First-principles data

With HSE06, we obtain for the Sn_Al defect (site 1 of 3) in RuCu₄Al₁₀ (I4/mmm) (sublattice concentration 1/20) a density of states N(E) averaged over approximately E_F ± 0.4 eV of 0.298 states/eV per atom.